According to PBEsol+U, cubic MnZrF6 (under biaxial strain of -1% in the (001) plane) has a maximum spin magnetic moment on a single atom of 4.693 Bohr magnetons.